Computed values

HSE06 run on Hf2ZrTiN4 [P4/mmm], Nb replacing Zr (Nb_Zr), 1 in 4 finished: substitution energy = 1.34 eV
rev-vdW-DF2 run on ZrMo2B4 [C2/m], Ta replacing Mo (Ta_Mo), 1 in 10 (remark: doubtful: it includes the strain energy of another functional's geometry) finished: substitution energy = -0.89 eV
r2SCAN run on pyrite-type PbO2, Bi replacing Pb (Bi_Pb), 1 in 16 (remark: doubtful) finished: substitution energy = -0.82 eV
PBEsol run on Fe4CoAl5 [P4/mmm], Au replacing Co (Au_Co), 1 in 4 finished: substitution energy = 0.63 eV
LDA run on Cd5Hg3Se4Te4 [Pm], Ag substituting for Hg (site 1 of 3), 1 in 6 (remark: doubtful: it includes the strain energy of another functional's geometry) finished: substitution energy = 0.67 eV
PBEsol run on Mg2Pb2S3Se [Pm], Br replacing S (Br_S) (site 3 of 3), 1 in 12 finished: substitution energy = 0.73 eV
r2SCAN run on RbSn2Cl5 [Fmmm], Sb replacing Sn (Sb_Sn), 1 in 8 finished: substitution energy = 1.63 eV
PBEsol run on A15 V3Ir [Pm-3n], Mg replacing vanadium (Mg_V), 1 in 24 finished: substitution energy = 1.50 eV
r2SCAN run on Pt3Al [P4/mbm], Au replacing Al (Au_Al), 1 in 8 finished: substitution energy = 3.84 eV
PBEsol run on Ba4Ta2O9 [P6_3/m], Ir replacing Ta (Ir_Ta), 1 in 4 finished: substitution energy = 8.41 eV
r2SCAN run on Sr3MgP [Pm-3m], As replacing P (As_P), 1 in 8 finished: substitution energy = 0.01 eV
vdW-DF-cx run on Pb3SnS4 [Pmn2_1], N replacing S (N_S) (site 2 of 3), 1 in 16 (remark: doubtful: it includes the strain energy of another functional's geometry) finished: substitution energy = 2.93 eV